Calculated properties

Q: What does r2SCAN give for AsGe$_{2}$S$_{3}$Sc$_{6}$ (C2/m)?
A: The absorption cross section per unit volume of a small sphere in water from 400 to 700 nm is 17 μm²/μm³ and the absorption cross section per unit volume of a small sphere in water from 700 to 1350 nm is 6.5 μm²/μm³.

Task: estimate the r2SCAN result for Au$_{8}$Mg$_{2}$Zn (Immm).
Answer: ħω_p 6.06 eV, Fermi-surface rms average of v$_{F}$ 10.1 ×10⁵ m/s, resistivity–mean free path product (ρλ) 14.5 ×10⁻¹⁶ Ω m², minimum plasma energy ħω_p 5.16 eV, plasma frequency along the direction where it is highest 6.80 eV and ρλ product along the best axis 12.0 ×10⁻¹⁶ Ω m²

Task: estimate the r²SCAN+SOC result for Br$_{2}$F$_{6}$Rb$_{3}$Ta (C2/m).
Answer: magnitude of the valence-band spin splitting 0.00 meV, α (VB spin splitting) 0.00 eV Å, conduction-band split-off energy 0.47 eV, SOC-induced conduction-band spin splitting 0.00 meV and conduction-band spin-splitting coefficient α 0.00 eV Å

Q: What does r2SCAN give for As$_{3}$Sb (Pmmn)?
A: The average interband ε₂ between 800 and 2500 nm is 42.

Task: estimate the r2SCAN result for the 119Sn Mössbauer spectrum of HfIrNiSn (F$\bar{4}$3m).
Answer: Sn Mössbauer isomer shift with respect to CaSnO$_{3}$ or SnO$_{2}$ 1.17 mm/s and Sn quadrupole splitting 0.00 mm/s

Q: What does r2SCAN give for Sc2TaC3 (C2/m)?
A: The ΔE$_{f}$ is -0.7 eV atom⁻¹.

Task: estimate the r2SCAN result for C$_{6}$N$_{6}$PtZn (Fm$\bar{3}$m).
Answer: d$_{NN}$(C–N) 1.15 Å, d$_{NN}$(Pt–C) 2.01 Å and d$_{NN}$(Zn–N) 2.12 Å

Task: estimate the r2SCAN result for B$_{2}$FeRu$_{5}$Sc$_{2}$ (P4/mbm).
Answer: second-order elastic constant C$_{11}$ 340 GPa, second-order elastic constant C$_{12}$ 179 GPa, second-order elastic constant C$_{13}$ 151 GPa, second-order elastic constant C$_{33}$ 390 GPa, second-order elastic constant C$_{44}$ 118 GPa and second-order elastic constant C$_{66}$ 107 GPa

Q: What does r²SCAN+rVV10 give for Ag2HgSnTe3S (Cm)?
A: The bulk modulus under hydrostatic loading is 39.8 GPa.

Q: What does r2SCAN give for GdHO$_{5}$S (P2$_{1}$/c)?
A: The maximum spin moment within an atomic sphere is 6.88 Bohr magnetons and the energy of the most stable non-altermagnetic spin configuration with respect to the most stable altermagnetic one is -0.6 meV per magnetic atom.

Q: What does r2SCAN give for AgGe$_{3}$La$_{2}$Ni$_{4}$ (P$\bar{4}$m2)?
A: The real permittivity ε′ at 633 nm is -2.1 and the ε$_{2}$ at 633 nm is 19.

Task: estimate the r2SCAN result for Y2Fe3CoSi4 (P-4m2).
Answer: net magnetization 0.5 μB/atom